Computed values

crystal  space group  system  method  remark  density of states within about 0.2 eV of the Fermi energy [states/eV per atom]
MgCu₃  R-3m  (11-20)-oriented surface, 8.1 Å film  revPBE  -  0.341
CoCuSi₂  Pmn2₁  (010)-oriented surface, 10.4 Å film  LDA  -  0.429
CrB4  Immm  -  GGA-PBEsol  -  0.100
TaW₂  Fmmm  (010)-oriented surface, 4.6 Å film  GGA-PBE  -  1.181
CaFe₂P₂  I4/mmm  (101)-oriented surface, 10.7 Å film  vdW-DF  doubtful  0.842
Au3CuIn2  -  (110) film, about 8 Å thick  GGA-PBEsol  -  0.402
TiSnSe₂Te₂  Pm  -  rev-vdW-DF2  doubtful  0.437
WC-type MoN  P-6m2  (11-20)-oriented surface, 5.7 Å film  PW91  -  0.472